Zr2NiGa3 (Cm), (20-1) surface
functional: r²SCAN
remark: on the first side of (20−1), N next to Zr, H to Ni and Zr
r2SCAN activation energy for dissociation of adsorbed NH$_3$: 0.87 eV
r2SCAN dissociative adsorption energy of NH$_3$ (adjacent fragments): -1.49 eV
r²SCAN transition state energy for dissociative chemisorption of NH$_3$: -0.366 eV

NaZr3N4 (Cmmm), (021) surface
functional: r²SCAN
remark: on (021), N next to Zr, H to N, Na and Zr
r2SCAN activation energy for dissociation of adsorbed NH$_3$: 0.44 eV
r²SCAN transition state energy for dissociative chemisorption of NH$_3$: -0.33 eV

UCoSn intermetallic (P$\bar{6}$2m, no. 189), (11$\bar{2}$1) surface plane
functional: r²SCAN
remark: on the UCo side of (11−21), N next to U, H to Co and U
r2SCAN activation energy for dissociation of adsorbed NH$_3$: 0.69 eV
r2SCAN dissociative adsorption energy of NH$_3$ (adjacent fragments): -1.48 eV
r²SCAN transition state energy for dissociative chemisorption of NH$_3$: -0.181 eV

LaSn$_2$ intermetallic (Cmmm, no. 65), (010) surface plane
functional: r²SCAN
remark: on (010), N next to La, H to La and Sn
r2SCAN activation energy for dissociation of adsorbed NH$_3$: 1.44 eV
r2SCAN E$_{act}$ for surface dissociation of NH$_3$ (gas-phase initial state): 0.70 eV
r²SCAN transition state energy for dissociative chemisorption of NH$_3$: 0.703 eV

barium aluminum germanide (Ba$_2$AlGe$_2$) (Ibam, no. 72), (010) surface plane
functional: r²SCAN
remark: on (010), N next to Ba, H to Ba and Ge
r2SCAN activation energy for dissociation of adsorbed NH$_3$: 1.05 eV
r2SCAN E$_{act}$ for surface dissociation of NH$_3$ (gas-phase initial state): 0.48 eV
r²SCAN transition state energy for dissociative chemisorption of NH$_3$: 0.476 eV

InZr3N2 (P63/mmc), (10-10) surface
functional: r²SCAN
remark: on (10−10), next to Zr
r2SCAN activation energy for dissociation of adsorbed NH$_3$: 0.84 eV
r2SCAN dissociative adsorption energy of NH$_3$ (adjacent fragments): -1.78 eV
r²SCAN transition state energy for dissociative chemisorption of NH$_3$: -0.117 eV

calcium aluminum oxide (Ca$_3$AlO) (Pm$\bar{3}$m, no. 221), (100) surface plane
functional: r²SCAN
remark: on the Ca2O side of (100), N next to Ca, H to Ca and O
r2SCAN activation energy for dissociation of adsorbed NH$_3$: 0.55 eV
r²SCAN transition state energy for dissociative chemisorption of NH$_3$: -0.045 eV

La3Sn (Pm-3m), (100) surface
functional: r²SCAN
remark: on the LaSn side of (100), N next to La, H to La and Sn
r2SCAN activation energy for dissociation of adsorbed NH$_3$: 0.90 eV
r2SCAN E$_{act}$ for surface dissociation of NH$_3$ (gas-phase initial state): 0.12 eV
r²SCAN transition state energy for dissociative chemisorption of NH$_3$: 0.124 eV